First-principles data

MgZn5Te6 (space group P3m1), (10-10)-plane biaxial strain: -1.6% by DFT-PBEsol (remark: doubtful) -> mean electronic relative permittivity 8.344, long-wavelength refractive index (mean over directions) 2.889
Sr2Y2AgAuSe2Te4 (space group Amm2) by DFT (r2SCAN) -> mean electronic relative permittivity 8.104, long-wavelength refractive index (mean over directions) 2.847
AgPbTeF (space group P4/nmm), at 6 GPa by DFT (LDA) -> mean electronic relative permittivity 13.02, long-wavelength refractive index (mean over directions) 3.608
Hf3GeO8 (space group I-42m) by DFT (r2SCAN) -> mean electronic relative permittivity 4.521, long-wavelength refractive index (mean over directions) 2.126, birefringence (extraordinary less ordinary index) -0.078
Sr4Sb2O (space group I4mm), +2.4% (001) biaxial strain, out-of-plane dimension fixed by r2SCAN+D3(BJ)-ATM -> mean electronic relative permittivity 7.111, long-wavelength refractive index (mean over directions) 2.667
Rb4BeAs2 (space group R-3m), in the Cs4BeAs2 lattice by DFT (r2SCAN) (remark: doubtful) -> mean electronic relative permittivity 4.272, long-wavelength refractive index (mean over directions) 2.067
Pb4CdSTe4 (space group R3m) by DFT-PBEsol (remark: doubtful) -> mean electronic relative permittivity 25.91, mean lattice thermal conductivity at 300 K 0.891 W/(m K), lattice thermal conductivity across the c axis at 300 K 0.884 W/(m K), lattice thermal conductivity along the c axis at 300 K 0.906 W/(m K), mean lattice thermal conductivity at 300 K with a single isotope of each element 0.892 W/(m K), long-wavelength refractive index (mean over directions) 5.090
Tl3PO4 (space group P63) by DFT-PBEsol -> mean electronic relative permittivity 4.760, long-wavelength refractive index (mean over directions) 2.182, birefringence (extraordinary less ordinary index) 0.065
AuInSTe (space group Cc) by DFT-PBEsol -> mean electronic relative permittivity 9.650, long-wavelength refractive index (mean over directions) 3.107
AuAlSe2O8 (space group C2/m) by AM05 -> mean electronic relative permittivity 3.187, long-wavelength refractive index (mean over directions) 1.785
AgAl3As2Te2 (space group P-4m2) by DFT-PBEsol (remark: doubtful) -> mean electronic relative permittivity 9.756, long-wavelength refractive index (mean over directions) 3.123
BeHgZnS3 (space group Imm2), +1.5% biaxial strain in the (100) plane, other dimensions held by DFT-PBEsol (remark: doubtful) -> mean electronic relative permittivity 7.114, long-wavelength refractive index (mean over directions) 2.667